Compound; Symmetry; System; Functional; Energy of formation [eV/atom]
Mn3Fe2Se6; C2; -; r2SCAN; -0.66
VF2; P312; -; r2SCAN+rVV10; -2.90
Ce3Y4O12; P-1; -; r2SCAN; -3.78
ZrBBi; P-3m1; -; r2SCAN+rVV10; -0.66
ZnBe2N2; P-3m1; -; HSE06; -0.67
Cs2Se; Pnma; -; r2SCAN; -1.28
Np2SrBaO6; Cmmm; -; r2SCAN; -3.38
GaCuMn; P63/mmc; -; r2SCAN; -0.19
Pd4SbTe7; P3m1; -; vdW-DF-cx; -0.34
CrSn2; C2/c; no spin; PBE; 0.15
SnGaV6; F4132; -; PBE; -0.12
CuRb3O3; Cmcm; -; r2SCAN; -1.13